PBE+U predicts that GdPtSn3 (Pm-3m) has an energy of formation of -0.38 eV per atom. DFT (PBEsol) gives Ni3Pt2Fe3 (P4mm) an energy of formation of -0.13 eV per atom. DFT (PBEsol) gives IrCu (Pm-3m) an energy of formation of 0.32 eV per atom. PBE+D3(BJ) gives Ga4Se3Te3 (Cm) an energy of formation of -0.25 eV per atom. DFT (PBEsol) predicts that FeLa2SiO6 (P4/mmm) has an energy of formation of -2.82 eV per atom. DFT-LDA predicts that ScYN2 (Cm) (remark: doubtful: it includes the strain energy of another functional's geometry) has an energy of formation of -2.22 eV per atom. r2SCAN+rVV10 predicts that TaFeLaKO6 (P4mm) (remark: not the ground state; doubtful: it includes the strain energy of another functional's geometry) has an energy of formation of -2.86 eV per atom. DFT (PBE) predicts that Hf2SrBaO6 (P4/mmm) (remark: doubtful: it includes the strain energy of another functional's geometry) has an energy of formation of -3.43 eV per atom. TPSS predicts that B3N2P (Cm) (remark: doubtful: it includes the strain energy of another functional's geometry) has an energy of formation of -0.48 eV per atom. SevenNet-0+D3(BJ) (machine-learned potential) predicts that LiBiTi2O6 (P4/mmm) has an energy of formation of -2.45 eV per atom. DFT (PBEsol) gives ZnMnO2 (P3m1) an energy of formation of -1.34 eV per atom. SevenNet-0 (machine-learned potential) predicts that PbCaZrNbO6 (F-43m) has an energy of formation of -2.53 eV per atom.